Simulation summary

According to HSE06 on r²SCAN geometries, a Ga atom (neighbours O at 1.83, 1.86, 1.87 and 1.87 Å; nearest metal Ga at 2.78 Å; 4.01 Å from the defect) at an O vacancy (charge +1; the missing O was bonded to 3 Ga; nearest metals Ga at 1.7 Å, Ga at 2.0 Å, Ga at 2.3 Å, Ga at 3.1 Å and Ga at 3.6 Å) in amorphous Ga2O3 (remark: not checked against measurements; a learned potential made the glass; this method's Ga and In couplings were 30 to 70% too small in two measured radicals; the isotropic part lacks core polarization; this form is never the stable one in HSE06) has an isotropic ⁶⁹Ga hyperfine interaction A_iso of 86.0 MHz, a ⁶⁹Ga principal hyperfine coupling (smallest in magnitude) of 83.0 MHz, a principal ⁶⁹Ga hyperfine coupling constant of intermediate magnitude of 83.0 MHz and a largest-magnitude principal value of the ⁶⁹Ga hyperfine tensor of 91.0 MHz.
At the LAK on r²SCAN geometries level, a Ga atom (neighbours O at 1.82, 1.85, 1.86 and 1.92 Å; nearest metal Zn at 2.86 Å; 4.12 Å from the defect) at an O vacancy (charge +1; the missing O was bonded to 2 In and 1 Ga; nearest metals In at 1.7 Å, Ga at 1.9 Å, In at 2.3 Å, Ga at 3.7 Å and Ga at 3.7 Å) in InGaZnO4 in the amorphous state (remark: not checked against measurements; a learned potential made the glass; the isotropic part lacks core polarization; this form is never the stable one in HSE06) shows an isotropic ⁶⁹Ga hyperfine interaction A_iso of 56.6 MHz, a ⁶⁹Ga principal hyperfine coupling (smallest in magnitude) of 53.5 MHz, a principal ⁶⁹Ga hyperfine coupling constant of intermediate magnitude of 53.8 MHz and a largest-magnitude principal value of the ⁶⁹Ga hyperfine tensor of 62.6 MHz.
At the HSE06 on r²SCAN geometries level, a Ga atom (neighbours O at 1.80, 1.83 and 1.84 Å; nearest metal Ga at 2.51 Å; 4.83 Å from the defect) with the most spin in its sphere at an O vacancy holding one H (charge 0; as H on metal; the missing O was bonded to 3 Ga; nearest metals Ga at 1.7 Å, Ga at 1.8 Å, Ga at 2.4 Å, Ga at 3.4 Å and Ga at 3.7 Å) in a-Ga-Zn-O (cation ratio Ga:Zn = 5:1) (remark: not checked against measurements; a learned potential made the glass; this method's Ga and In couplings were 30 to 70% too small in two measured radicals; the isotropic part lacks core polarization; this form is never the stable one in HSE06) shows an isotropic ⁶⁹Ga hyperfine interaction A_iso of 1170 MHz, a ⁶⁹Ga principal hyperfine coupling (smallest in magnitude) of 1088 MHz, a principal ⁶⁹Ga hyperfine coupling constant of intermediate magnitude of 1089 MHz and a largest-magnitude principal value of the ⁶⁹Ga hyperfine tensor of 1332 MHz.